1. RhPdGa2 (space group P4/mmm): DFT-r2SCAN imaginary part of the dielectric constant due to interband transitions at 0.5 eV 23, imaginary part of the dielectric constant due to interband transitions at 0.75 eV 18, imaginary part of the dielectric constant due to interband transitions at 1 eV 16, imaginary part of the dielectric constant due to interband transitions at 1.25 eV 16, imaginary part of the dielectric constant due to interband transitions at 1.5 eV 11, imaginary part of the dielectric constant due to interband transitions at 2 eV 10
2. tetragonal Ni$_5$Zn$_2$GaB$_2$ (space group No. 127): DFT-r2SCAN imaginary part of the dielectric constant due to interband transitions at 0.5 eV 81, imaginary part of the dielectric constant due to interband transitions at 0.75 eV 58, imaginary part of the dielectric constant due to interband transitions at 1 eV 52, imaginary part of the dielectric constant due to interband transitions at 1.25 eV 29, imaginary part of the dielectric constant due to interband transitions at 1.5 eV 19, imaginary part of the dielectric constant due to interband transitions at 2 eV 13
3. MgAu4 (space group Imma): DFT-r2SCAN imaginary part of the dielectric constant due to interband transitions at 0.5 eV 87, imaginary part of the dielectric constant due to interband transitions at 0.75 eV 54, imaginary part of the dielectric constant due to interband transitions at 1 eV 39, imaginary part of the dielectric constant due to interband transitions at 1.25 eV 23, imaginary part of the dielectric constant due to interband transitions at 1.5 eV 13, imaginary part of the dielectric constant due to interband transitions at 2 eV 6.4
4. cubic LaAgZn$_2$ (space group No. 216): DFT-r2SCAN imaginary part of the dielectric constant due to interband transitions at 3 eV 9.6, imaginary part of the dielectric constant due to interband transitions at 5 eV 7.1
5. trigonal LaMgPt$_2$Ga$_2$ (space group No. 164): DFT-r2SCAN imaginary part of the dielectric constant due to interband transitions at 3 eV 12, imaginary part of the dielectric constant due to interband transitions at 5 eV 8.0
6. hexagonal Ta$_2$V$_3$Ir (space group No. 194): DFT-r2SCAN imaginary part of the dielectric constant due to interband transitions at 0.5 eV 73, imaginary part of the dielectric constant due to interband transitions at 0.75 eV 49, imaginary part of the dielectric constant due to interband transitions at 1 eV 45, imaginary part of the dielectric constant due to interband transitions at 1.25 eV 35, imaginary part of the dielectric constant due to interband transitions at 1.5 eV 35, imaginary part of the dielectric constant due to interband transitions at 2 eV 35
7. orthorhombic NbFe$_4$B$_2$ (space group No. 65): DFT-r2SCAN imaginary part of the dielectric constant due to interband transitions at 3 eV 16, imaginary part of the dielectric constant due to interband transitions at 5 eV 8.7
8. monoclinic RhTe$_2$S$_6$ (space group No. 12): r²SCAN+rVV10 imaginary part of the dielectric constant due to interband transitions at 3 eV 15, imaginary part of the dielectric constant due to interband transitions at 5 eV 11